ωB97M-V//ωB97X-D3(BJ) run on RhF⁺ → F⁺ + Rh (gas phase) (remark: not checked against measurements; unsure, as CCSD(T) disagrees; a ground state's spin is unsure; an atom's spin-orbit lowering may be too small) finished: D(0 K) = 12.49 eV
ωB97M-V//ωB97X-D3(BJ) run on gas-phase dissociation ZnMe(OAc)⁺ → ZnMe⁺ + OAc (remark: not checked against measurements) finished: D(0 K) = 2.25 eV
ωB97M-V//ωB97X-D3(BJ) run on CClBr₂I⁺(g) dissociating from its rearranged geometry to CBr₂I⁺(g) and Cl(g) (remark: not checked against measurements; the ion is at best metastable) finished: D(0 K) = 1.06 eV
ωB97M-V//ωB97X-D3(BJ) run on the gas-phase dissociation SnCl4(NHMe2)⁺ (in loosely held pieces) → SnCl4 + HNMe2⁺ (remark: not checked against measurements) finished: D(0 K) = 0.40 eV
ωB97M-V//ωB97X-D3(BJ) run on gas-phase dissociation ClNO⁺ (in loosely held pieces) → NCl + O⁺ (remark: not checked against measurements) finished: D(0 K) = 8.53 eV
ωB97M-V//ωB97X-D3(BJ) run on the gas-phase dissociation SiF3(SH)⁻ (in loosely held pieces) → SiF2(SH)⁻ + F (remark: not checked against measurements) finished: D(0 K) = 4.44 eV
ωB97M-V//ωB97X-D3(BJ) run on unimolecular decomposition of the isolated Te(CF₃)Cl cation to TeCl + CF₃⁺ (remark: not checked against measurements) finished: D(0 K) = 1.92 eV
ωB97M-V//ωB97X-D3(BJ) run on gas-phase dissociation CHF=CF⁻ → C2F2⁻ + H, parent molecule: 1,2-difluorovinyl radical (remark: not checked against measurements) finished: D(0 K) = 4.20 eV
ωB97M-V//ωB97X-D3(BJ) run on neutral loss of Ru(O)H from rearranged gaseous RuO₂H⁺ yielding O⁺ (remark: not checked against measurements; unsure, as CCSD(T) disagrees) finished: D(0 K) = 9.99 eV
ωB97M-V//ωB97X-D3(BJ) run on gas-phase dissociation ZrMeF3⁺ → ZrF3 + CH3⁺ (remark: not checked against measurements) finished: D(0 K) = 3.15 eV
ωB97M-V//ωB97X-D3(BJ) run on gas-phase elimination of an atomic chlorine anion from NbF₂Cl₃⁻ to leave NbF₂Cl₂ (remark: not checked against measurements) finished: D(0 K) = 2.75 eV
ωB97M-V//ωB97X-D3(BJ) run on gas-phase dissociation SnH3Et⁻ → SnH3 + C2H5⁻ (remark: not checked against measurements; the ion is at best metastable) finished: D(0 K) = 2.37 eV
ωB97M-V//ωB97X-D3(BJ) run on unimolecular decomposition of the free CHClBr cation to H + CClBr⁺ (remark: not checked against measurements) finished: D(0 K) = 4.53 eV
ωB97M-V//ωB97X-D3(BJ) run on gas-phase dissociation RuMe(CO)2⁻ → RuMe(CO)⁻ + CO (remark: not checked against measurements; unsure, as CCSD(T) disagrees; a ground state's spin is unsure) finished: D(0 K) = 2.17 eV
ωB97M-V//ωB97X-D3(BJ) run on gas-phase dissociation CH2CHO⁻ → CH2=C=O⁻ + H, parent molecule: vinoxy radical (remark: not checked against measurements) finished: D(0 K) = 3.61 eV
ωB97M-V//ωB97X-D3(BJ) run on unimolecular decomposition Ni(CO)₂(PF₃)⁻ → PF₃ + Ni(CO)₂⁻ in vacuum (remark: not checked against measurements; the double hybrid and the other functionals disagree) finished: D(0 K) = 1.95 eV
ωB97M-V//ωB97X-D3(BJ) run on CHFCl₂⁺ → Cl⁺ + CHFCl in the gas phase (remark: not checked against measurements) finished: D(0 K) = 5.18 eV
ωB97M-V//ωB97X-D3(BJ) run on gas-phase dissociation Al(vinyl)3⁺ → Al(vinyl)2⁺ + C2H3 (remark: not checked against measurements) finished: D(0 K) = 1.24 eV
ωB97M-V//ωB97X-D3(BJ) run on gas-phase dissociation SiF2(SMe)⁺ → SiF(SMe)⁺ + F (remark: not checked against measurements) finished: D(0 K) = 6.08 eV
ωB97M-V//ωB97X-D3(BJ) run on gas-phase dissociation CoH2Cl⁺ (rearranged) → CoH2⁺ (rearranged) + Cl (remark: not checked against measurements; unsure, as CCSD(T) disagrees) finished: D(0 K) = 2.67 eV
ωB97M-V//ωB97X-D3(BJ) run on the gas-phase dissociation SiF(SH)⁻ → Si(SH) + F⁻ (remark: not checked against measurements) finished: D(0 K) = 3.36 eV
ωB97M-V//ωB97X-D3(BJ) run on CCl₂I⁺ → I⁺ + CCl₂ in the gas phase (remark: not checked against measurements) finished: D(0 K) = 4.05 eV
ωB97M-V//ωB97X-D3(BJ) run on gas-phase fragmentation [InH(NH₃)]⁺ → [InH]⁺ + NH₃ (remark: not checked against measurements) finished: D(0 K) = 1.46 eV
ωB97M-V//ωB97X-D3(BJ) run on gas-phase dissociation Hf(NMe2)3(OMe)⁺ → Hf(NMe2)3⁺ + OCH3 (remark: not checked against measurements) finished: D(0 K) = 3.51 eV
ωB97M-V//ωB97X-D3(BJ) run on gas-phase dissociation ZrCpBr⁺ → ZrCp + Br⁺ (remark: not checked against measurements; a ground state's spin is unsure) finished: D(0 K) = 10.40 eV
ωB97M-V//ωB97X-D3(BJ) run on gas-phase dissociation InMe2(SiH3)⁻ → InMe(SiH3) + CH3⁻ (remark: not checked against measurements) finished: D(0 K) = 3.28 eV
ωB97M-V//ωB97X-D3(BJ) run on the gas-phase dissociation IrOCl4⁻ → IrCl4 + O⁻ (remark: not checked against measurements) finished: D(0 K) = 6.19 eV
ωB97M-V//ωB97X-D3(BJ) run on the gas-phase dissociation SnMe3(OH)⁻ → SnMe3⁻ + OH (remark: not checked against measurements; the ion is at best metastable) finished: D(0 K) = 2.12 eV
ωB97M-V//ωB97X-D3(BJ) run on gas-phase dissociation GaH(OMe)2⁺ (rearranged) → GaH(OMe)⁺ + OCH3 (remark: not checked against measurements) finished: D(0 K) = 2.04 eV
ωB97M-V//ωB97X-D3(BJ) run on the gas-phase dissociation SiF(OEt)⁻ → SiF + OEt⁻ (remark: not checked against measurements; the ion is at best metastable) finished: D(0 K) = 3.31 eV
ωB97M-V//ωB97X-D3(BJ) run on gas-phase dissociation BMeI⁻ → BI + CH3⁻ (remark: not checked against measurements) finished: D(0 K) = 4.03 eV
ωB97M-V//ωB97X-D3(BJ) run on the gas-phase dissociation CrI⁻ → Cr + I⁻ (remark: not checked against measurements; a ground state's spin is unsure) finished: D(0 K) = 1.00 eV